Relaxed structures from a DFT study of the reaction CoCp(CO)2* → Co(CO)2* + (Cp)* on Si-terminated CoSi2(111) precovered with 3.4 (Cp) per nm²

They can include metastable forms and reference structures, such as a clean host or a free molecule. Learned potentials proposed many of the starting structures, and made any amorphous part.

A slab (C25Co48H25Si96), relaxed in rev-vdW-DF2 with the first 72 atoms held:
194
Lattice="13.1029 0 0 -6.5515 11.3475 0 0 0 30" pbc="T T F"
Si 4.368 0 6
Si 10.919 0 6
Si 1.092 1.891 6
Si 7.643 1.891 6
Si -2.184 3.783 6
Si 4.368 3.783 6
Si 1.092 5.674 6
Si 7.643 5.674 6
Si -2.184 7.565 6
Si 4.368 7.565 6
Si -5.46 9.456 6
Si 1.092 9.456 6
Co 2.184 0 6.772
Co 8.735 0 6.772
Co -1.092 1.891 6.772
Co 5.46 1.891 6.772
Co 2.184 3.783 6.772
Co 8.735 3.783 6.772
Co -1.092 5.674 6.772
Co 5.459 5.674 6.772
Co -4.368 7.565 6.772
Co 2.184 7.565 6.772
Co -1.092 9.456 6.772
Co 5.459 9.456 6.772
Si 0 0 7.544
Si 6.551 0 7.544
Si 3.276 1.891 7.544
Si 9.827 1.891 7.544
Si 0 3.783 7.544
Si 6.551 3.783 7.544
Si -3.276 5.674 7.544
Si 3.276 5.674 7.544
Si 0 7.565 7.544
Si 6.551 7.565 7.544
Si -3.276 9.456 7.544
Si 3.276 9.456 7.544
Si 2.184 0 9.088
Si 8.735 0 9.088
Si -1.092 1.891 9.088
Si 5.46 1.891 9.088
Si 2.184 3.783 9.088
Si 8.735 3.783 9.088
Si -1.092 5.674 9.088
Si 5.459 5.674 9.088
Si -4.368 7.565 9.088
Si 2.184 7.565 9.088
Si -1.092 9.456 9.088
Si 5.459 9.456 9.088
Co 0 0 9.861
Co 6.551 0 9.861
Co 3.276 1.891 9.861
Co 9.827 1.891 9.861
Co 0 3.783 9.861
Co 6.551 3.783 9.861
Co -3.276 5.674 9.861
Co 3.276 5.674 9.861
Co 0 7.565 9.861
Co 6.551 7.565 9.861
Co -3.276 9.456 9.861
Co 3.276 9.456 9.861
Si 4.368 0 10.633
Si 10.919 0 10.633
Si 1.092 1.891 10.633
Si 7.643 1.891 10.633
Si -2.184 3.783 10.633
Si 4.368 3.783 10.633
Si 1.092 5.674 10.633
Si 7.643 5.674 10.633
Si -2.184 7.565 10.633
Si 4.368 7.565 10.633
Si -5.46 9.456 10.633
Si 1.092 9.456 10.633
Si 0.02 0.021 12.189
Si 3.271 1.889 12.169
Si 9.834 1.909 12.179
Si 0.006 3.794 12.178
Si 6.523 3.773 12.181
Si -3.265 5.678 12.165
Si 3.263 5.666 12.174
Si 0.005 7.546 12.185
Si 6.557 7.571 12.161
Si -3.269 9.445 12.168
Si 3.284 9.459 12.174
Si -0.013 11.345 12.175
Co 10.926 0.009 12.918
Co 7.635 1.888 12.918
Co 7.637 5.665 12.929
Co 4.372 7.565 12.941
Co 1.099 9.463 12.916
Co 1.111 1.926 12.998
Co -2.169 3.803 12.967
Co 4.333 3.772 12.985
Co 1.101 5.656 12.988
Co -2.173 7.557 12.972
Co -5.459 9.46 12.967
Co -2.192 11.345 12.959
Si 8.734 3.78 13.637
Si 5.453 5.673 13.622
Si 8.737 7.554 13.632
Si 2.19 0.005 13.665
Si 8.741 0.01 13.687
Si -1.088 1.902 13.662
Si 5.454 1.886 13.686
Si 2.186 7.569 13.659
Si -1.087 9.454 13.669
Si 5.461 9.468 13.677
Si 2.177 3.789 13.82
Si -1.083 5.679 13.757
Si 10.905 0.002 15.216
Si 7.64 1.875 15.215
Si 4.411 7.614 15.249
Si 1.119 9.508 15.206
Si 4.362 0.001 15.295
Si 1.136 1.924 15.337
Si -2.156 3.831 15.297
Si 4.329 3.758 15.303
Si 1.084 5.667 15.303
Si 7.627 5.673 15.25
Si -2.178 7.556 15.318
Si 7.647 9.436 15.319
Co 12.004 1.876 15.922
Co 8.732 3.765 15.898
Co 5.445 5.666 15.871
Co 8.733 7.536 15.878
Co 2.21 7.609 15.929
Co -1.06 9.474 15.944
Co -4.377 11.328 15.922
Co 8.742 0.024 16.015
Co 5.468 1.886 15.974
Co 5.449 9.488 15.97
Co 2.164 3.799 16.235
Co -1.057 5.709 16.156
Si 6.567 3.777 16.55
Si 0.055 7.638 16.546
Si -0.007 0.016 16.598
Si 9.839 1.907 16.61
Si 3.297 5.751 16.575
Si 6.566 0.004 16.66
Si 9.764 5.648 16.704
Si 6.553 7.585 16.697
Si -3.247 9.444 16.735
Si 3.274 9.486 16.657
Si 3.317 1.829 16.783
Si -0.082 3.692 16.788
H 2.213 3.897 18.088
C -1.273 5.514 18.248
C 2.792 4.886 18.252
H 5.235 6.707 18.426
H 3.163 0.275 18.533
C -0.659 4.152 18.606
C -2.767 5.418 18.563
C 6.178 7.272 18.587
H -3.789 8.052 18.58
C 3.229 1.375 18.678
H 1.079 6.306 18.746
C -3.306 9.051 18.663
H 4.819 3.984 18.752
H -0.807 6.356 18.772
H 7.551 5.479 18.879
H 1.001 1.744 19.008
C 4.036 4.682 19.029
C 2.034 5.891 19.039
H -1.114 8.461 18.985
C -1.791 3.356 19.131
C 10.15 4.054 19.11
H -3.174 6.227 19.187
H 0.223 4.188 19.265
C 7.162 6.41 19.29
H 5.208 9.188 19.349
H 5.383 1.397 19.422
C 2.013 1.83 19.404
H 9.186 3.67 19.449
C -1.998 8.958 19.378
H -5.179 10.141 19.37
H 11.418 2.329 19.485
C 5.906 8.376 19.544
C 4.341 1.633 19.632
C -4.145 9.878 19.576
C 4.008 5.498 20.127
C 2.78 6.249 20.127
C 7.424 6.951 20.513
C 2.381 2.287 20.633
C -2.096 9.614 20.567
C 6.631 8.158 20.676
C -3.431 10.167 20.698
C 3.822 2.148 20.779
H 4.806 5.597 20.861
H 2.506 7.007 20.86
H 8.107 6.548 21.262
H -1.3 9.72 21.303
H 1.712 2.684 21.397
H -3.788 10.745 21.549
H 6.637 8.788 21.565
H 4.387 2.43 21.667
